- 3C-SiC, Mg dopant on a Si site, 3C polytype, charge +1, spin 3/2, about Td symmetry: r2SCAN on HSE06 geometries (remark: such values missed their lab check; not corrected for spin contamination; values under 150 MHz may be the supercell's) DSS 0.00 MHz, unsigned ZFS E value (electron spin dipolar term only) 0.00 MHz